Calculated properties

DFT (r2SCAN) gives neutral antisite In on the Ag sublattice (InAg) (site 2 of 4) in tetragonal In2Ag9Au [P4/mmm] (24-atom supercell) (remark: doubtful) a DOS near E_F (about ±0.4 eV) of 0.277 states/eV per atom.
DFT (LDA) gives the neutral Se vacancy (VSe) (next to 3 Cd and 1 Mg) in rhombohedral CdMgSe2 [R3m] (supercell size: 28 atoms, reference: pure elements) (remark: doubtful: it includes the strain energy of another functional's geometry) a formation energy of 2.99 eV.